First-principles data

compound  space group  system  method  remark  E_f [eV]
MnFeSi  P3m1  neutral V_Fe (next to 2 Mn and 6 Si), 36-atom cell, from the pure elements  PET-OMat-S (machine-learned potential)  not the ground state  1.80